Calculated properties

Calculations on pyrite-type RuS2 [Pa-3] (at 3 GPa) with hybrid DFT (HSE06) yield a computed E$_g$^dir of 2.186 eV. Experimentally, RuS2 (Pa-3) at ambient pressure has a smallest direct gap of 1.85 eV.

With r2SCAN0, we obtain for Pb4GeSe2Te3 [R3m] a computed energy band gap of 1.53 eV.